Computed values

According to PET-OMat, harmonic (on a structure that the potential relaxed and DFT didn't), NaAlCrF<sub>6</sub> [Pc, No. 7] (element: Cr) has a MLIP-predicted lowest ω<sub>opt</sub>(Γ) (< 0 if imaginary) of 59 cm^-1, a highest zone-centre mode wavenumber from an ML force field neglecting LO/TO splitting of 641 cm^-1, a MLIP-predicted frequency of the softest cell-doubling mode (negative for an unstable mode) of 46 cm^-1, a largest imaginary phonon frequency from a machine-learning potential (given as negative, 0 if none) of 0 cm^-1, a MLIP maximum phonon frequency of 642 cm^-1 and an average vibrational frequency calculated with a machine-learned force field of 292 cm^-1.

According to r²SCAN, Na<sub>2</sub>BaSi<sub>2</sub>O<sub>6</sub> [P2<sub>1</sub>, No. 4] has a ρ of 3.60 g/cm3, a decomposition energy (negative if stable) of 8 meV atom⁻¹ and an E<sub>coh</sub> of 5.64 eV per atom.

At the PBE level, LuZr<sub>3</sub> [Pm-3m, No. 221] shows a formation energy from the elements of 0.1 eV per atom.

At the r2SCAN+rVV10 level, CsKSn<sub>2</sub>I<sub>6</sub> [R3, No. 146] shows an atomic volume of 45 Å³ per atom.

According to GW (G0W0@r2SCAN), half-Heusler titanium cobalt antimonide [F-43m, No. 216] (start: r²SCAN) has a calculated band-gap energy of 1.3 eV.

At the r2SCAN+rVV10 level, LiIrPtZn [I4/mmm, No. 139] shows a bulk modulus K of 171 GPa.

At the r²SCAN level, La<sub>2</sub>Be<sub>2</sub>TiO<sub>7</sub> [C2/c, No. 15] shows a ρ of 5.57 g/cm3, a decomposition energy (negative if stable) of 86 meV atom⁻¹ and an E<sub>coh</sub> of 6.70 eV per atom.

According to PBE, LiRh2Si2 [P4/mbm] has an atomic volume of 14 Å³ per atom.